DFT results

Formula  Space group  Case  Theory  Remark  Result
LiPt<sub>3</sub>  Pm-3m, #221  -  SCAN  doubtful  average Fermi velocity 5.661 10⁵ m/s
BrCu<sub>2</sub>N  C2, #5  -  TPSS  -  average Fermi velocity 2.159 10⁵ m/s
Ba  P63/mmc  -  DFT (LDA)  doubtful  average Fermi velocity 2.459 10⁵ m/s
AlCoMnSi  F-43m, #216  -0.75% uniaxial strain along [111]  optB88-vdW  -  average Fermi velocity 3.292 10⁵ m/s; ΔE vs. the undeformed cell 0.577 meV/atom; uniaxial stress (+ tensile, − compressive) -2.267 GPa
copper aluminum oxide  P4/mmm, #123  -  DFT (LDA)  -  average Fermi velocity 1.817 10⁵ m/s
AsPt<sub>2</sub>Sb  P-6m2, #187  -  DFT-PBEsol  -  average Fermi velocity 6.883 10⁵ m/s
GaInNSb  P3m1, #156  -  RPBE  doubtful  average Fermi velocity 4.129 10⁵ m/s
HgLi  R-3m, #166  -  DFT-PBE  doubtful  average Fermi velocity 10.87 10⁵ m/s
TiS  P-6m2  -1% uniaxial strain along [0001]  DFT-PBEsol  -  average Fermi velocity 2.233 10⁵ m/s; ΔE vs. the undeformed cell 1.381 meV/atom; uniaxial stress (+ tensile, − compressive) -3.029 GPa
B2 AlIr  Pm-3m, #221  -  DFT (LDA)  -  average Fermi velocity 4.380 10⁵ m/s
Ag<sub>2</sub>Ni  I4/mmm, #139  -  DFT-PBEsol  -  average Fermi velocity 4.640 10⁵ m/s; ħω_p (directional average) 5.660 eV; ω<sub>p</sub> (basal plane) 5.794 eV; ω<sub>p</sub> ∥ c 5.382 eV; orientationally averaged ρλ figure of merit 8.554 10⁻¹⁶ Ω m²; basal-plane ρλ 7.683 10⁻¹⁶ Ω m²
L12 Fe<sub>3</sub>Pt  Pm-3m, #221  -  PW91  doubtful  average Fermi velocity 3.082 10⁵ m/s
AsGaInN  P3m1, #156  -  DFT (LDA)  doubtful  average Fermi velocity 4.667 10⁵ m/s
Co<sub>3</sub>Fe  Pm-3m, #221  -  DFT-PBEsol  doubtful  average Fermi velocity 3.070 10⁵ m/s
CuGaO2  P3m1  at 2 GPa  PBE+D3  -  average Fermi velocity 1.199 10⁵ m/s; spin polarization around the Fermi energy -25.64 %; maximum site-projected spin moment 0.101 μ_B
CHfPbSn  Pmm2, #25  on the lattice of PbVCSn  DFT (LDA)  doubtful  average Fermi velocity 4.726 10⁵ m/s